PBEsol run on Ru3Hf3BP2 (space group P-62m) finished: density of states within about 0.2 eV of the Fermi energy = 0.410 states/eV per atom, G_Hill = 126.0 GPa, VRH Young's modulus = 321.9 GPa, C11 = 404.6 GPa, C12 = 150.9 GPa, C13 = 177.7 GPa
PET-OMat-S (machine-learned potential) run on ScLiC (space group F-43m), under uniaxial strain of +1% in the [111] direction finished: V/N = 12.6 Å3/atom
r2SCAN run on AgLaSrS3 (space group C2/m) finished: formation energy from the elements = -1.90 eV/atom
vdW-DF2 run on AlTiRu (space group I4mm), shear strain of +4.5% between the [110] and [001] directions finished: density of states within about 0.2 eV of the Fermi energy = 1.256 states/eV per atom, average band velocity magnitude at E_F = 1.714 10⁵ m/s, spin polarization near the Fermi level = -1.92 %, maximum spin magnetic moment on a single atom = 0.218 μ_B
PBEsol run on Bi2CdBa2 (space group Cmc2_1) (remark: without LO-TO splitting) finished: highest-frequency Γ mode without LO–TO splitting = 119 cm⁻¹
HSE06 run on Cu2Hf (space group P6/mmm), +2.25% biaxial strain parallel to (0001) finished: V/N = 15.7 Å3/atom
r2SCAN run on InScSe2 (space group P6_3/mmc), lattice parameters set to ScInS2 values finished: nearest-neighbor distance averaged over all atoms = 2.759 Å, mean distance between the selenium site and the 3 closest atoms = 2.658 Å
TM run on KBC (space group P63/mmc) (remark: doubtful: it includes the strain energy of another functional's geometry) finished: formation energy from the elements = 0.18 eV/atom